Formula	Symmetry	Case	experiment	Functional	Remark	Computed band gap [eV]
WV (101) surface	P4/nmm	8.2-Å-thick slab	-	HSE06	-	0.00
Ga₅As₃Sb₂ (100) surface	I4̄m2	8.3-Å-thick slab	GaAs0.6Sb0.4 (alloy, F-43m): band gap = 0.95 eV (298 K, E0 transition; flash-evaporated films and bulk samples, optical measurement)	PBEsol	-	0.52
BiSn₂Ga₂	I4/mmm	-	-	WC	-	0.00
ZnCu₂Au (100) surface	I4/mmm	7.5-Å-thick slab	-	r2SCAN	-	0.00
AuTi₂	I4/mmm	-	-	r2SCAN	-	0.00
Ni₂Fe₄Pd	P1̄	-	-	PBEsol+DMFT	-	0.00
CuScOS (101) surface	P4/nmm	13.2-Å-thick slab	-	sX-LDA	doubtful: the cells may differ in a second way, such as a distortion that only some of them made, so their differences needn't come from the stated change	2.08
Sn₂SiGeS₄Se₄	P1	-	-	BEEF-vdW	-	0.43
InSnAuSe₃	Cmcm	-	-	HSE06	-	0.99
Ti3Ga	Pm-3m	-	-	WC	-	0.00
Ni₃Co₈Fe (101̄0) surface	P3̄1m	3.7-Å-thick slab	-	optB88-vdW	-	0.00
ZnNi₂Mo (110) surface	P4/mmm	7.4-Å-thick slab	-	HSE06	-	0.00